Simulation summary

When Al transport along the Σ9 (221) symmetric [1-10]-tilt grain boundary in face-centered cubic Cu is calculated with RPBE (remark: the same calculation in r2SCAN missed its lab check), the segregation energy from its most stable site in bulk Cu (negative if bound) is -0.01 eV.